Computed values

Task: estimate the hybrid DFT (HSE06) result for Si on Al's site next to interstitial H in α-Al2O3 (space group R-3c) (in its lowest form at each charge) (remark: the supercell may bias an open shell's anisotropy; not checked against measurements).
Answer: ΔE^f (q = -1, EF = Ev, hydrostatic, ΔV/V0 = -1.5%) 241 meV, ΔE^f (q = -1, EF = Ev, hydrostatic, ΔV/V0 = +1.5%) -240 meV, ΔE_form (-2% biaxial strain, (001) plane, q = -1, EF at VBM) 491 meV, ΔE_form (+2% biaxial strain, (001) plane, q = -1, EF at VBM) -714 meV, formation enthalpy change of the defect in charge state -1 with uniaxial loading along [100] to -1% strain, preferred orientation, Fermi energy at the valence-band edge 84 meV and formation enthalpy change of the defect in charge state -1 with uniaxial loading along [100] to +1% strain, preferred orientation, Fermi energy at the valence-band edge -128 meV

Task: estimate the hybrid DFT (HSE06) result for the complex formed by a Ge-on-Ga substitution and a Ga monovacancy in wurtzite gallium(III) nitride (lowest-energy configuration for each charge state) (remark: not checked against measurements).
Answer: ΔEf (q = 0) at a hydrostatic volume change ΔV/V0 = -1.5% 21 meV, ΔEf (q = 0) at a hydrostatic volume change ΔV/V0 = +1.5% -37 meV, ΔE_form (-2% biaxial strain, (001) plane, q = 0) 50 meV, ΔE_form (+2% biaxial strain, (001) plane, q = 0) -169 meV, change in defect formation energy at -1% strain under uniaxial stress along [100] for charge state 0, most favorable orientation -10 meV and change in defect formation energy at +1% strain under uniaxial stress along [100] for charge state 0, most favorable orientation -38 meV

Task: estimate the hybrid DFT (HSE06) result for the complex formed by a Ti-on-Ga substitution and an O self-interstitial in monoclinic gallia (lowest-energy configuration for each charge state) (remark: the pair may not be bound; the supercell may bias an open shell's anisotropy; not checked against measurements).
Answer: ΔE^f (q = +2, EF = Ev, hydrostatic, ΔV/V0 = -1.5%) 158 meV, ΔE^f (q = +2, EF = Ev, hydrostatic, ΔV/V0 = +1.5%) -154 meV, ΔE_form (-2% biaxial strain, (001) plane, q = +2, EF at VBM) 265 meV, ΔE_form (+2% biaxial strain, (001) plane, q = +2, EF at VBM) -51 meV, ΔEf (q = +2, EF = E_VBM) at -1% strain under uniaxial stress along [100] 1 meV and ΔEf (q = +2, EF = E_VBM) at +1% strain under uniaxial stress along [100] 4 meV

Task: estimate the hybrid DFT (HSE06) result for interstitial Ni in diamond cubic Si (space group Fd-3m) (in its lowest form at each charge).
Answer: ΔEf (q = 0) at a hydrostatic volume change ΔV/V0 = -1.5% 43 meV, ΔEf (q = 0) at a hydrostatic volume change ΔV/V0 = +1.5% -43 meV, E_f(ε) − E_f(0) for charge state q = 0, biaxial strain ε = -2% in the (001) plane, most favorable orientation 69 meV, E_f(ε) − E_f(0) for charge state q = 0, biaxial strain ε = +2% in the (001) plane, most favorable orientation -72 meV, change in defect formation energy at -1% strain under uniaxial stress along [110] for charge state 0, most favorable orientation 12 meV and change in defect formation energy at +1% strain under uniaxial stress along [110] for charge state 0, most favorable orientation -24 meV

Task: estimate the hybrid DFT (HSE06) result for an As-on-In antisite defect in CuAu-type In₀.₅Ga₀.₅As (ordered alloy, ground-state structure in each charge state) (remark: not checked against measurements).
Answer: ΔE^f (q = +1, EF = Ev, hydrostatic, ΔV/V0 = -1.5%) -10 meV, ΔE^f (q = +1, EF = Ev, hydrostatic, ΔV/V0 = +1.5%) 8 meV, ΔE_form (-2% biaxial strain, (001) plane, q = +1, EF at VBM) 53 meV, ΔE_form (+2% biaxial strain, (001) plane, q = +1, EF at VBM) -23 meV, change in defect formation energy at -1% strain under uniaxial stress along [100] of the tetragonal cell for charge state +1, Fermi level at the VBM 50 meV and change in defect formation energy at +1% strain under uniaxial stress along [100] of the tetragonal cell for charge state +1, Fermi level at the VBM 19 meV

Q: What does hybrid DFT (HSE06) give for F on O's site next to W on Hf's site in HfZrO4 (space group Pc) (an ordered alloy, in its lowest form at each charge) (remark: the supercell may bias an open shell's anisotropy; not checked against measurements)?
A: The ΔEf (q = 0) at a hydrostatic volume change ΔV/V0 = -1.5% is 70 meV, the ΔEf (q = 0) at a hydrostatic volume change ΔV/V0 = +1.5% is -75 meV, the ΔE_form (-2% biaxial strain, (001) plane, q = 0) is 33 meV, the ΔE_form (+2% biaxial strain, (001) plane, q = 0) is -108 meV, the change in defect formation energy at -1% strain under uniaxial stress along [100], charge state 0 is 22 meV and the change in defect formation energy at +1% strain under uniaxial stress along [100], charge state 0 is -30 meV.

Task: estimate the hybrid DFT (HSE06) result for Sc on Ti's site in anatase TiO2 (space group I41/amd) (in its lowest form at each charge) (remark: not checked against measurements).
Answer: ΔE^f (q = -1, EF = Ev, hydrostatic, ΔV/V0 = -1.5%) 123 meV, ΔE_form (-2% biaxial strain, (001) plane, q = -1, EF at VBM) 251 meV and ΔEf (q = -1, EF = E_VBM) at -1% strain under uniaxial stress along [100] 53 meV

Q: What does hybrid DFT (HSE06) give for C on N's site next to a vacancy of B in BN (space group F-43m) (in its lowest form at each charge) (remark: not checked against measurements)?
A: The ΔE^f (q = -1, EF = Ev, hydrostatic, ΔV/V0 = -1.5%) is 92 meV, the ΔE^f (q = -1, EF = Ev, hydrostatic, ΔV/V0 = +1.5%) is -104 meV, the formation energy relative to the unstrained crystal at +2% biaxial strain in the (001) plane, most stable orientation, defect charge -1, Fermi energy at the valence band edge is -530 meV, the formation enthalpy change of the defect in charge state -1 with uniaxial loading along [110] to -1% strain, preferred orientation, Fermi energy at the valence-band edge is -69 meV and the formation enthalpy change of the defect in charge state -1 with uniaxial loading along [110] to +1% strain, preferred orientation, Fermi energy at the valence-band edge is -192 meV.

Q: What does hybrid DFT (HSE06) give for a Fe-on-Si substitution in disilicon dinitride oxide (Si₂N₂O) (space group Cmc2₁) (lowest-energy configuration for each charge state) (remark: the supercell may bias an open shell's anisotropy; not checked against measurements)?
A: The ΔEf (q = 0) at a hydrostatic volume change ΔV/V0 = -1.5% is 60 meV, the ΔEf (q = 0) at a hydrostatic volume change ΔV/V0 = +1.5% is -72 meV, the ΔE_form (-2% biaxial strain, (001) plane, q = 0) is 150 meV, the ΔE_form (+2% biaxial strain, (001) plane, q = 0) is -292 meV, the change in defect formation energy at -1% strain under uniaxial stress along [100], charge state 0 is 39 meV and the change in defect formation energy at +1% strain under uniaxial stress along [100], charge state 0 is -55 meV.

Q: What does hybrid DFT (HSE06) give for the complex formed by a Li-on-Al substitution and a N monovacancy in wurtzite aluminium nitride (lowest-energy configuration for each charge state) (remark: not checked against measurements)?
A: The ΔE^f (q = +1, EF = Ev, hydrostatic, ΔV/V0 = -1.5%) is 158 meV, the ΔE^f (q = +1, EF = Ev, hydrostatic, ΔV/V0 = +1.5%) is -167 meV, the ΔE_form (-2% biaxial strain, (001) plane, q = +1, EF at VBM) is 178 meV, the ΔE_form (+2% biaxial strain, (001) plane, q = +1, EF at VBM) is -300 meV, the formation enthalpy change of the defect in charge state +1 with uniaxial loading along [100] to -1% strain, preferred orientation, Fermi energy at the valence-band edge is 26 meV and the formation enthalpy change of the defect in charge state +1 with uniaxial loading along [100] to +1% strain, preferred orientation, Fermi energy at the valence-band edge is -58 meV.

Task: estimate the DFT (PBEsol) result for a Sb-on-Ru substitution in B2 ruthenium monoaluminide (remark: not checked against measurements).
Answer: change in defect formation energy at -1.5% volumetric strain under hydrostatic deformation 187 meV, change in defect formation energy at +1.5% volumetric strain under hydrostatic deformation -185 meV, ΔEf at -2% biaxial strain in the (001) plane 258 meV, ΔEf at +2% biaxial strain in the (001) plane -256 meV, formation energy change ΔE_form (uniaxial stress ∥ [100], -1% strain) 44 meV and formation energy change ΔE_form (uniaxial stress ∥ [100], +1% strain) -44 meV

Q: What does hybrid DFT (HSE06) give for the complex formed by a N-on-O substitution and a H interstitial in hexagonal lanthanum(III) oxide (space group P3̄m1) (lowest-energy configuration for each charge state) (remark: the pair may not be bound; not checked against measurements)?
A: The ΔE^f (q = -2, EF = Ev, hydrostatic, ΔV/V0 = -1.5%) is 85 meV, the ΔE^f (q = -2, EF = Ev, hydrostatic, ΔV/V0 = +1.5%) is -88 meV, the ΔE_form (-2% biaxial strain, (001) plane, q = -2, EF at VBM) is 143 meV, the ΔE_form (+2% biaxial strain, (001) plane, q = -2, EF at VBM) is -359 meV, the ΔEf (q = -2, EF = E_VBM) at -1% strain under uniaxial stress along [100] is -49 meV and the ΔEf (q = -2, EF = E_VBM) at +1% strain under uniaxial stress along [100] is -48 meV.